First-principles data

formula; symmetry; case; functional; remark; log₁₀ K_eq for the pairing reaction X + Y ⇌ XY at 100 °C (dilute limit, concentrations normalized per host atom); log₁₀ K_eq for the pairing reaction X + Y ⇌ XY at 400 °C (dilute limit, concentrations normalized per host atom)
Mo; Im-3m; Cl-S pair (Cl on Mo's site and S on Mo's site), 108-site supercell; r²SCAN; "not checked against measurements; the two sharing one site, which wasn't tried, may be lower; only an order of magnitude, with no vibrational entropy"; 12.8; 7.0
Ru; P6_3/mmc, No. 194; F(off-centre, vacant Ru site)–S(Ru site) pair, supercell size: 96 sites; RPBE on rescaled r2SCAN geometries; "not checked against measurements; may include binding to the vacancy beside F; the two sharing one site, which wasn't tried, may be lower; the interaction reaches far, so further shells and periodic images may matter; only an order of magnitude, with no vibrational entropy"; 18.0; 10.0
Cu; Fm-3m, No. 225; Ni-Cl complex formed by replacing two Cu atoms with one Ni and one Cl, supercell size: 108 sites; r²SCAN; "not checked against measurements; only an order of magnitude, with no vibrational entropy"; 1.8; 1.7